Computed values

## β-Si3N4(0001) surface with 6.0 OH and 6.0 NH groups per nm², Ta atom (in C16H40N4Ta, which has no bond to the surface; bonded to 4 N) of reacted Ta(NtBu)(NEt2)3 (turned into C16H40N4Ta (with H from the slab, with no bond to the surface)), adsorbate coverage of 0.67 per nm²
r2SCAN ΔSCF on r2SCAN+rVV10 geometries results
remark: not checked against measurements; the surface is metastable, as it has a lower form; other products may be lower; less sure for a transition metal in a compound
core-level Ta 4f7/2 binding-energy shift (relative to Ta bonded to 4 N in gaseous Ta(NtBu)(NEt2)3): 1.33 eV
initial-state part of the Ta 4f7/2 shift (relative to Ta bonded to 4 N in gaseous Ta(NtBu)(NEt2)3): 1.97 eV
final-state (screening) part of the Ta 4f7/2 shift (relative to Ta bonded to 4 N in gaseous Ta(NtBu)(NEt2)3): -0.64 eV

## substitutional zinc on an titanium site in a-TiB2, average over sites
r2SCAN results
remark: a learned potential made the glass
QTAIM charge of Zn: 0.44 e
V_B(Zn): 11.7 Å3
on-site magnetic moment of Zn: 0 Bohr magnetons
nearest-neighbour distance from Zn: 2.22 angstrom

## RuAl(110), terrace coverage 1.0 Br/nm², etch step *RuBr + *Br → RuBr2(g) (the Ru is an adatom, and takes Br from the terrace), lateral cell area of 1.00 nm²
transition-state theory on RPBE//r2SCAN+rVV10 results
remark: not checked against measurements; a higher saddle may lie on the way; its electronic state is in doubt; r2SCAN+rVV10's magnetism here may be an artefact; the products lie above the transition state
log10 of the rate constant for crossing the barrier (in s⁻¹) at 25 °C: 1.1
log10 of the rate constant for crossing the barrier (in s⁻¹) at 250 °C: 5.9
log10 of the rate constant for crossing the barrier (in s⁻¹) at 600 °C: 8.4

## Cu substituting for Si at the Σ3 (111)[1-10] symmetric tilt grain boundary in fluorite NiSi2, one solute atom per 0.88 nm²
r2SCAN results
remark: not checked against measurements
solute-induced change in the work of separation per solute atom in the Rice-Wang model, lowest-energy site on either fracture surface (negative = embrittling): -1.40 eV
solute-induced change in work of separation, with the solute at its most stable site on either fracture surface: -0.26 J m-2
free-surface segregation energy ΔE_seg^FS in NiSi2, relative to the solute on a substitutional bulk site, for the most stable site on either fracture surface (negative = segregation favored): 0.16 eV

## amorphous In-Ga-Zn oxide (In:Ga:Zn = 10:1:1), O atom (bonded to 3 In; 2.13 Å from the defect) at interstitial H (charge +1; as a hydroxyl; nearest metals In at 2.5 Å, In at 2.6 Å, In at 2.6 Å, In at 2.8 Å and In at 3.1 Å)
HSE06 on r2SCAN geometries results
remark: such values missed their lab check; a learned potential made the glass; includes a lasting rearrangement of the glass
nuclear quadrupole coupling constant C_Q of ¹⁷O: 3.72 MHz

## bare zinc-blende ZnS(110), surface Zn atom (bonded to 3 S, and to Cl of the adsorbate; level with the adsorbate-free surface's top heavy atom) beside reacted SiCl4 (split into Cl3Si (on S and Zn) and Cl (on Zn)), coverage 0.82 per nm²
r2SCAN on r2SCAN+rVV10 geometries results
remark: other products may be lower
ground-state partial charge on Zn from Bader analysis: 0.97 e
Bader charge of Zn with the core hole (hole charge included): 1.45 e

## the reaction 13 Al(CH3CH(CH2)CH3)3(g) + 9 Cu(P(CH3)3)Cp(g) → Cu9Al4(s) + 9 Al(CH3CH(CH2)CH3)2Cp(g) + 21 CH3C(CH2)CH3(g) + 9 P(CH3)3(g) + 21/2 H2(g)
RPBE//rev-vdW-DF2 results
remark: this method missed its lab check, putting depositions too far uphill
electronic energy change of the reaction, ΔE: 2.91 eV
ΔG at 200 °C with each gas at 1 bar: -19.11 eV
ΔG at 300 °C with each gas at 1 bar: -23.01 eV
ΔG at 400 °C with each gas at 1 bar: -26.90 eV

## Al(C2H5)2(acac) adsorbed on Al/Cu-terminated η2-CuAl(001) (axes b < c < a), acac: acetylacetonate
optB88-vdW//rev-vdW-DF2 results
remark: the same calculation in rev-vdW-DF2 missed its lab check
adsorption energy E_ads (negative = bound): -2.52 eV
E_f (vs. Al(s), CH4(g), H2O(g), H2(g)): 3.32 eV

## aminated monoclinic HfO2(001), with 3.8 bridging NH2 and 3.8 bridging OH per nm², O atom (bonded to Ru, and to Hf of the surface) of intact adsorbed RuO4, coverage 0.95 per nm²
r2SCAN ΔSCF on r2SCAN+rVV10 geometries results
remark: not checked against measurements; the surface is metastable, as it has a lower form
initial-state contribution to the O 1s core-level shift relative to O bonded to Ru in gas-phase RuO4: -0.36 eV

## amorphous In-Ga oxide (In:Ga = 1:2), O atom (neighbours Ga at 1.87 Å (which has 5 O), Ga at 2.10 Å (5 O), In at 2.14 Å (6 O), In at 2.26 Å (5 O); 2.49 Å from the defect) at an O vacancy with one H 2.3 Å away (charge -1; as H on metal; the missing O was bonded to 1 In and 3 Ga; the metals nearest to the vacant site are Ga at 1.6 Å, Ga at 1.7 Å, Ga at 2.3 Å, In at 2.7 Å and Ga at 3.3 Å)
HSE06 on r2SCAN geometries results
remark: such values missed their lab check; a learned potential made the glass; metals trap two of the electrons, and in HSE06 such forms are almost never as stable as charge +1
nuclear quadrupole coupling constant C_Q of ¹⁷O: -2.58 MHz
EFG asymmetry parameter η: 0.15

## GaN, As_N-As_N pair, overall spin moment 1 μB when the defect charge is +1, 0 μB when it is 0
DD-r2SCAN + one-dimensional multiphonon theory with HSE06 coupling results
remark: from an extrapolated curve; such values missed their lab check badly, and real capture can be far faster
hole capture cross section by direct multiphonon emission at 300 K for the defect in charge state 0: 3e-18 cm²

## WSe2 (2H, freestanding monolayer, 2% biaxial compression) with Ta in place of one W atom
HSE06 results
remark: depends on the cell's size; such values missed their lab check
transition level ε(0/+) measured from the VBM: -0.22 eV
donor ionization energy (0/+): 2.37 eV
ε(+1/0) − E_vac: -5.62 eV
acceptor ionization energy (-/0): 0.52 eV
transition level ε(-/0) measured down from the CBM: 1.63 eV
ε(0/-1) − E_vac: -4.88 eV